Computed values

crystal  system  functional  remark  result
adsorbed XeF<sub>2</sub> on a fluorinated monoclinic HfO<sub>2</sub> (-111) surface carrying 18.3 F atoms per nm²  non-dissociative adsorption, θ = 0.76 nm⁻²  HSE06-D3//r2SCAN+rVV10  not checked against measurements; the surface is metastable, as it has a lower form; a bond of the surface opens  adsorption energy (negative if bound) -0.99 eV
HNMe2 adsorbed on fluorinated anatase TiO2(101), with 5.2 terminal F and 5.2 bridging F per nm²  non-dissociative adsorption, θ = 0.86 nm⁻²  ωB97M-V//r2SCAN+rVV10  not checked against measurements  adsorption energy (negative if bound) -0.82 eV
NF3 adsorbed on Ge(100)-(2×1), with one H on each dimer atom  coverage 0.78 per nm², intact  RPBE-D3//r2SCAN+rVV10  not checked against measurements; at best metastable, as a reacted form is lower in r2SCAN+rVV10  adsorption energy (negative if bound) -0.08 eV
adsorbed HCl on a bare α-Al<sub>2</sub>O<sub>3</sub> (1-102) surface  non-dissociative adsorption, θ = 0.82 nm⁻²  HSE06-D3//r2SCAN+rVV10  not checked against measurements; at best metastable, as a reacted form is lower in r2SCAN+rVV10  adsorption energy (negative if bound) -0.56 eV
atomic Cl adsorbed on α-quartz SiO2(0001) with 9.7 F per nm²  coverage of 0.70 nm⁻²  r2SCAN+rVV10  not checked against measurements  adsorption energy (negative if bound) -0.19 eV; adsorption energy (against half a free Cl2 molecule) 1.12 eV
adsorbed O<sub>2</sub> on Rh(111) with preadsorbed O at 9.9 atoms/nm²  periodic surface cell of 1.01 square nanometres  r2SCAN+rVV10//rev-vdW-DF2  the same calculation in rev-vdW-DF2 missed its lab check on clean surfaces; the layer rearranges into a higher form than its reference, and a lower one may exist; the search may have missed a lower arrangement of the layer; the slab's lower magnetic state isn't used  adsorption energy (negative if bound) -0.30 eV
H2 adsorbed on Ru(0001) precovered with 1.3 cymene per nm²  1.59 nm² cell, cymene: p-cymene  rev-vdW-DF2  this method missed its lab check on clean surfaces; an adsorbed state may be short-lived  adsorption energy (negative if bound) -0.42 eV
Mo(CO)6 on NH2/NH-covered amorphous Si3N4 (4.3 and 4.3 per nm², respectively)  intact molecule, surface coverage 0.86 nm^-2  r2SCAN+rVV10  not checked against measurements; one small patch, and a learned potential made the glass; the surface is metastable, as it has a lower form; at best metastable, as a reacted form is lower in r2SCAN+rVV10  adsorption energy (negative if bound) -0.55 eV
benzene adsorbed on Co(0001), with a full layer of H in fcc hollows  non-dissociative adsorption, θ = 1.19 nm⁻²  rev-vdW-DF2  not checked against measurements  adsorption energy (negative if bound) -0.45 eV
Ir(211) with adsorbed IrF<sub>6</sub>  -  RPBE//rev-vdW-DF2  the same calculation in rev-vdW-DF2 missed its lab check; some starts fell apart, so it may be short-lived  adsorption energy (negative if bound) -1.76 eV; formation energy (against Ir(s), HF(g) and H2(g)) 4.20 eV
adsorbed SiH<sub>3</sub>(NiPr<sub>2</sub>) on a fluorinated monoclinic ZrO<sub>2</sub> (-111) surface carrying 18.0 F atoms per nm²  non-dissociative adsorption, θ = 0.75 nm⁻²  RPBE-D3//r2SCAN+rVV10  not checked against measurements; the surface is metastable, as it has a lower form; a bond of the surface opens  adsorption energy (negative if bound) -0.75 eV
CO* on NiSi(010) (Ni/Si termination, cell with b < a < c)  -  optB88-vdW//rev-vdW-DF2  the same calculation in rev-vdW-DF2 missed its lab check  adsorption energy (negative if bound) -1.20 eV; formation energy (against CH4(g), H2O(g) and H2(g)) 1.43 eV
BCl3 adsorbed on fluorinated β-Ga2O3(010), with 2.9 terminal F and 8.7 bridging F per nm²  coverage 0.73 per nm², intact  ωB97M-V//r2SCAN+rVV10  not checked against measurements; the surface is metastable, as it has a lower form  adsorption energy (negative if bound) -1.53 eV
AlBr on Al-terminated gamma-TiAl(110)  -  optB88-vdW//rev-vdW-DF2  the same calculation in rev-vdW-DF2 missed its lab check  adsorption energy (negative if bound) -2.29 eV; formation energy (against Al(s), HBr(g) and H2(g)) -2.10 eV
SF<sub>6</sub> adsorbed on single-layer MoS<sub>2</sub> without a substrate  non-dissociative adsorption, θ = 0.72 nm⁻²  HSE06-D3//r2SCAN+rVV10  not checked against measurements  adsorption energy (negative if bound) -0.26 eV
BCl<sub>3</sub> adsorbed on clean cubic TaN(100) (distorted)  non-dissociative adsorption, θ = 0.65 nm⁻²  r2SCAN+rVV10  this method missed its lab check; distant slab atoms move, so it may depend on the cell's size; the thin slab distorts; the surface is metastable, as it has a lower form; a bond of the surface opens  adsorption energy (negative if bound) -3.15 eV
CH4 adsorbed on Al/Co-terminated CoAl(110)  -  r2SCAN+rVV10//rev-vdW-DF2  the same calculation in rev-vdW-DF2 missed its lab check; the slab's lower magnetic state isn't used  adsorption energy (negative if bound) -0.13 eV
W(CO)<sub>6</sub> on suspended monolayer hexagonal BN  non-dissociative adsorption, θ = 0.74 nm⁻²  rev-vdW-DF2//r2SCAN+rVV10  not checked against measurements  adsorption energy (negative if bound) -0.33 eV
HCl adsorbed on Si(100)-(2×1), with one Cl on each dimer atom  coverage 0.85 per nm², intact  RPA+rSE@PBEsol//r2SCAN+rVV10  not checked against measurements  adsorption energy (negative if bound) -0.16 eV
PH<sub>3</sub> adsorbate on TiN(111) with a mixed O/O-H termination (2:1) that completely fills the next-layer N sites  non-dissociative adsorption, θ = 1.08 nm⁻²  r2SCAN+rVV10  not checked against measurements; an idealized termination  adsorption energy (negative if bound) -0.36 eV
MoOF4 adsorbed on Mo(110) precovered with 10.7 H per nm²  1.12 nm² cell  optB88-vdW//rev-vdW-DF2  the same calculation in rev-vdW-DF2 missed its lab check on clean surfaces  adsorption energy (negative if bound) -3.01 eV
adsorbed HfCl<sub>4</sub> on clean In<sub>0.5</sub>Ga<sub>0.5</sub>As(110)  non-dissociative adsorption, θ = 0.69 nm⁻²  RPA+rSE@PBEsol//r2SCAN+rVV10  not checked against measurements; the alloy is an ordered stand-in  adsorption energy (negative if bound) -1.36 eV
NH<sub>3</sub>/RhSi(011) (MnP-type, Si-terminated, axes b < a < c)  -  r2SCAN+rVV10//rev-vdW-DF2  the same calculation in rev-vdW-DF2 missed its lab check  adsorption energy (negative if bound) -1.31 eV
SiH<sub>4</sub>(ads) on PtSi(011) (b < a < c setting) with outermost Si layer  -  RPBE//rev-vdW-DF2  the same calculation in rev-vdW-DF2 missed its lab check  adsorption energy (negative if bound) 0.13 eV